C4H12N2O13Si6 (C2/c, No. 15) by r2SCAN+rVV10 -> conduction-band mass along the layers 0.63 mₑ, density of states effective mass for electrons 0.67 mₑ, conduction-band effective DOS at 300 K 1.4e+19 cm⁻³, energy separation to the next conduction band 0.00 eV, mh* 13 mₑ, intralayer hole effective mass 9.2 mₑ
V2Pd6Au intermetallic (C2/m, No. 12) by r²SCAN -> net spin moment 0.0 Bohr magnetons per atom